With r2SCAN, we obtain for the 11 non-hydroxyl O atoms (those within 4 Å of the defect) at interstitial H (charge -1; as a hydroxyl; nearest metals Zn at 2.4 Å, Zn at 2.5 Å, Zn at 2.5 Å, Ga at 2.7 Å and In at 2.8 Å) in a-In–Ga–Zn–O with cation ratio In:Ga:Zn = 5:1:6 (remark: not checked against measurements; a learned potential made the glass; it may ionize in a larger cell; metals trap two of the electrons, and in HSE06 such forms are almost never as stable as charge +1; includes a lasting rearrangement of the glass; without the cell's charged background, about 0.2 eV higher per unit of positive charge) a mean O 1s ΔBE (initial state, same atoms, defective minus defect-free) of -0.10 eV.
Calculations on the 10 O atoms (those within 4 Å of the defect) at an O vacancy holding one H (charge -1; as H on metal; the missing O was bonded to 2 Ga and 1 Zn; nearest metals Zn at 1.9 Å, Ga at 2.0 Å, Ga at 2.7 Å, Ga at 3.2 Å and In at 3.4 Å) in amorphous In-Ga-Zn oxide (In:Ga:Zn = 1:3:2) with r2SCAN (remark: not checked against measurements; a learned potential made the glass; metals trap two of the electrons, and in HSE06 such forms are almost never as stable as charge +1; without the cell's charged background, about 0.2 eV higher per unit of positive charge) yield a mean O 1s ΔBE (initial state, same atoms, defective minus defect-free) of -0.13 eV.
Calculations on the 10 O atoms (those within 4 Å of the defect) at an O vacancy (charge +2; the missing O was bonded to 1 Ga and 3 Zn; nearest metals Ga at 1.8 Å, Zn at 2.0 Å, Zn at 2.2 Å, Zn at 2.7 Å and In at 3.6 Å) in amorphous In-Ga-Zn oxide (In:Ga:Zn = 2:1:2) with r2SCAN (remark: not checked against measurements; a learned potential made the glass; without the cell's charged background, about 0.2 eV higher per unit of positive charge) yield a mean O 1s ΔBE (initial state, same atoms, defective minus defect-free) of 0.28 eV.
Calculations on the model's 2 O atoms bonded to three Hf and one In in the amorphous HfO2 in a stack of HfO2 on InGaZnO4 (both amorphous) with PBEsol on HSE06 geometries (remark: atoms' shifts narrowly missed their lab check; one small model of the interface; the band offset between the layers probably has the wrong sign) yield an avg. initial-state O 1s CLS vs. mean BE in the a-InGaZnO4 interior of -0.18 eV, a minimum initial-state ΔBE(O 1s) vs. mean line in the a-InGaZnO4 interior of -0.35 eV and a max initial-state ΔE_B(O 1s) relative to the average E_B inside the amorphous InGaZnO4 of -0.02 eV.
With r2SCAN, we obtain for the 12 O atoms (those within 4 Å of the defect) at an O vacancy (charge 0; the missing O was bonded to 2 In and 1 Ga; nearest metals In at 1.5 Å, In at 1.6 Å, Ga at 2.9 Å, Ga at 3.1 Å and In at 3.4 Å) in a-In–Ga–Zn–O with cation ratio In:Ga:Zn = 3:1:2 (remark: not checked against measurements; a learned potential made the glass; it may ionize in a larger cell; includes a lasting rearrangement of the glass) a mean O 1s ΔBE (initial state, same atoms, defective minus defect-free) of -0.22 eV.
With r2SCAN, we obtain for the 12 O atoms (those within 4 Å of the defect) at interstitial H (charge -1; as H on metal; nearest metals In at 1.8 Å, Ga at 2.1 Å, Ga at 3.1 Å, Ga at 3.4 Å and Ga at 3.7 Å) in amorphous In-Ga mixed oxide with a molar In-to-Ga ratio of 1:2 (remark: not checked against measurements; a learned potential made the glass; usually not the lowest form at this charge; without the cell's charged background, about 0.2 eV higher per unit of positive charge) a mean O 1s ΔBE (initial state, same atoms, defective minus defect-free) of -0.25 eV.
With r2SCAN, we obtain for the 12 O atoms (those within 4 Å of the defect) at an O vacancy holding one H (charge -1; as H on metal; the missing O was bonded to 1 In, 1 Ga and 1 Zn; nearest metals Ga at 1.8 Å, Zn at 2.1 Å, In at 2.3 Å, Zn at 2.9 Å and Zn at 3.2 Å) in InGaZnO4 in a low-density amorphous state at 5.24 g/cm³ (remark: not checked against measurements; a learned potential made the glass; it may ionize in a larger cell; metals trap two of the electrons, and in HSE06 such forms are almost never as stable as charge +1; without the cell's charged background, about 0.2 eV higher per unit of positive charge) a mean O 1s ΔBE (initial state, same atoms, defective minus defect-free) of 0.02 eV.
Calculations on the 22 non-hydroxyl O atoms (those within 4 Å of the defect) at an O vacancy holding two H (charge +2; as one H on metal and a hydroxyl; the missing O was bonded to 1 In and 3 Zn; nearest metals Zn at 2.0 Å, Zn at 2.0 Å, In at 2.1 Å, Zn at 2.4 Å and Zn at 3.6 Å) in a-In–Ga–Zn–O with cation ratio In:Ga:Zn = 1:1:2 with r2SCAN (remark: not checked against measurements; a learned potential made the glass; without the cell's charged background, about 0.2 eV higher per unit of positive charge) yield a mean O 1s ΔBE (initial state, same atoms, defective minus defect-free) of 0.22 eV.
Calculations on the 11 O atoms (those within 4 Å of the defect) at an O vacancy (charge +2; the missing O was bonded to 2 Ga and 2 Zn; nearest metals Zn at 2.4 Å, Ga at 2.4 Å, Zn at 2.5 Å, Ga at 3.0 Å and Zn at 3.1 Å) in a-In–Ga–Zn–O with cation ratio In:Ga:Zn = 1:3:6 with r2SCAN (remark: not checked against measurements; a learned potential made the glass; without the cell's charged background, about 0.2 eV higher per unit of positive charge) yield a mean O 1s ΔBE (initial state, same atoms, defective minus defect-free) of 0.19 eV.
With r2SCAN, we obtain for the 13 O atoms (those within 4 Å of the defect) at an O vacancy holding one H (charge +1; as H on metal; the missing O was bonded to 1 Ga and 3 Zn; nearest metals Zn at 1.7 Å, Zn at 1.8 Å, Zn at 2.6 Å, Ga at 3.2 Å and Ga at 3.2 Å) in amorphous Ga-Zn mixed oxide with a molar Ga-to-Zn ratio of 1:1 (remark: not checked against measurements; a learned potential made the glass; includes a lasting rearrangement of the glass; without the cell's charged background, about 0.2 eV higher per unit of positive charge) a mean O 1s ΔBE (initial state, same atoms, defective minus defect-free) of 0.34 eV.
With PBEsol on HSE06 geometries, we obtain for the model's 26 O atoms bonded to one Hf, one Si and one Zr in the amorphous SiO2 in a stack of orthorhombic Hf0.5Zr0.5O2(100)/amorphous SiO2 stack (remark: atoms' shifts narrowly missed their lab check; one small model of the interface; the alloy is an ordered stand-in; includes this model's interface dipole) a mean initial-state O 1s binding-energy shift (relative to the mean line inside the orthorhombic Hf0.5Zr0.5O2) of 0.01 eV, a lowest initial-state O 1s binding-energy shift (relative to the mean line inside the orthorhombic Hf0.5Zr0.5O2) of -0.66 eV and a highest initial-state O 1s binding-energy shift (relative to the mean line inside the orthorhombic Hf0.5Zr0.5O2) of 0.57 eV.
With PBEsol on HSE06 geometries, we obtain for the model's 14 O atoms bonded to four Hf in the amorphous HfO2 in a stack of model 2 of the amorphous HfO2/amorphous SiO2 heterostructure (remark: atoms' shifts narrowly missed their lab check; one small model of the interface) an avg. initial-state O 1s CLS vs. mean BE in the a-HfO2 interior of 0.17 eV, a minimum initial-state ΔBE(O 1s) vs. mean line in the a-HfO2 interior of -0.16 eV and a max initial-state ΔE_B(O 1s) relative to the average E_B inside the amorphous HfO2 of 0.61 eV.
With r2SCAN, we obtain for the 98 O atoms in a-In–Ga–Zn–O with cation ratio In:Ga:Zn = 3:1:1 (pristine, quenched model 1) (remark: not checked against measurements; a learned potential made the glass) an average initial-state O 1s binding energy shift of the 12 atoms bonded to 3 In and 1 Ga, relative to the average over all O atoms of 0.23 eV, an average initial-state O 1s binding energy shift of the 11 atoms bonded to 3 In and 1 Zn, relative to the average over all O atoms of -0.05 eV, a mean O 1s core-level binding-energy shift in the initial-state approximation for the 12 sites bonded to 4 In, with respect to the mean of all O sites of 0.15 eV, an average initial-state O 1s binding energy shift of the 6 atoms bonded to 1 In and 2 Ga, relative to the average over all O atoms of -0.11 eV, a mean O 1s core-level binding-energy shift for the 4 sites with 1 In, 1 Ga and 1 Zn nearest neighbors (initial state, relative to the mean of all O sites) of -0.40 eV and a mean O 1s core-level binding-energy shift for the 4 sites with 1 In, 1 Ga and 2 Zn nearest neighbors (initial state, relative to the mean of all O sites) of 0.13 eV.
Calculations on the 12 O atoms (those within 4 Å of the defect) at interstitial H (charge -1; as H on metal; nearest metals Ga at 1.7 Å, In at 1.7 Å, Ga at 2.6 Å, In at 2.9 Å and In at 3.4 Å) in amorphous In-Ga mixed oxide with a molar In-to-Ga ratio of 3:1 with r2SCAN (remark: not checked against measurements; a learned potential made the glass; usually not the lowest form at this charge; includes a lasting rearrangement of the glass; without the cell's charged background, about 0.2 eV higher per unit of positive charge) yield a mean O 1s ΔBE (initial state, same atoms, defective minus defect-free) of -0.17 eV.
Calculations on the 10 non-hydroxyl O atoms (those within 4 Å of the defect) at interstitial H (charge +1; as a hydroxyl; nearest metals In at 2.4 Å, In at 2.4 Å, In at 2.8 Å, In at 2.9 Å and In at 3.3 Å) in amorphous In2O3 with r2SCAN (remark: not checked against measurements; a learned potential made the glass; without the cell's charged background, about 0.2 eV higher per unit of positive charge) yield a mean O 1s ΔBE (initial state, same atoms, defective minus defect-free) of 0.09 eV.
Calculations on the 11 O atoms (those within 4 Å of the defect) at an O vacancy holding one H (charge +1; as H on metal; the missing O was bonded to 1 Ga and 2 Zn; nearest metals Ga at 1.9 Å, Zn at 2.0 Å, Zn at 2.8 Å, Zn at 3.0 Å and Zn at 3.3 Å) in a-In–Ga–Zn–O with cation ratio In:Ga:Zn = 2:1:1 with r2SCAN (remark: not checked against measurements; a learned potential made the glass; without the cell's charged background, about 0.2 eV higher per unit of positive charge) yield a mean O 1s ΔBE (initial state, same atoms, defective minus defect-free) of 0.10 eV.